Computed values

With HISS, we obtain for the (11-20) surface of Na3LaCl6 [R-3] (14.0 Å film) a valence band maximum below the vacuum level of 8.42 eV.
Calculations on CsTlSe2 [I4/mcm] with PET-MAD-S 1.6 (machine-learned potential) yield an elastic stiffness c44 of 9.73 GPa, a highest Gamma-point phonon wavenumber of the calculated cell of 191.6 cm^-1, a νH of 0.255, an aggregate compressional wave velocity VP of 2.485 km/s, a vt (polycrystal) of 1.426 km/s and a Debye temperature (elastic) of 144.4 K.
With PBEsol, we obtain for K3ReH6 [Fm-3m] a unit-cell edge length a of 8.438 angstrom, a density ρ of 3.422 g/cm³, a mean nearest-neighbor separation of 2.083 angstrom and a minimum interatomic distance of 1.767 angstrom.
With r²SCAN, we obtain for a (010) slab of Ba2Au2Sn [Immm] (9.6 Å film) a work function φ of 3.26 eV.
Calculations on Ca2BiSb [R3m] with PET-OMat-S (machine-learned potential) yield a formation energy per atom of -0.76 eV/atom.
Calculations on ordered In0.375Ga0.625P [Amm2] with HSE06 yield a calculated largest energy gap near the Fermi level of 1.974 eV and a calculated HOMO-LUMO gap of 1.974 eV.
With r²SCAN, we obtain for a (11-20) slab of Sb4Te3 [R-3m] (8.6 Å film) a mean nearest-neighbor separation of 2.844 angstrom, a distance between the top and bottom atomic planes of the slab of 6.510 angstrom and a minimum interatomic distance of 2.730 angstrom.
Calculations on Zr4N5 [I4/m] with PBEsol yield an average volume per atom of 12.8 Å3/atom.
Calculations on a cadmium substitutional on silver (site 2 of 2) in MgAg6Bi [P-6m2] (1 in 18) with r²SCAN yield a substitutional energy of -0.09 eV.
Calculations on a (010) slab of Ti3Pt2PdZn2Al [Amm2] (6.4 Å film) with LDA yield a calculated electronic band gap of 0.00 eV.
Calculations on SrScAg2 [P4/mmm] with TM yield a DOS near EF (about ±0.4 eV) of 0.813 states/eV per atom.
With r²SCAN+D3(BJ), we obtain for Ba2Bi2Se5 [P-3m1] a calculated largest energy gap near the Fermi level of 0.799 eV and a calculated HOMO-LUMO gap of 0.799 eV.
With HSE06, we obtain for a (110) slab of Rh3Cu7 [C2/m] (7.0 Å film) a work function φ of 4.63 eV.
With PBEsol, we obtain for a (001) slab of Mg5Pt6Al [Immm] (18.7 Å film) a surface formation energy of 1.58 J/m^2.
Calculations on CoAsS [P213] with HSE06 yield an onset of the high-absorption region (α ≥ 10/μm) of 2.469 eV, a reflectance at 589 nm of 38.85 %, an optical constant n at 589 nm of 4.308, an optical extinction coefficient at a wavelength of 589 nm of 0.070, an optical constant n at 193 nm of 2.032 and an optical extinction coefficient at a wavelength of 193 nm of 2.590.
With r²SCAN+rVV10, we obtain for Mg6Y2Zr [P6/mmm] a DOS near EF (about ±0.2 eV) of 0.879 states/eV per atom.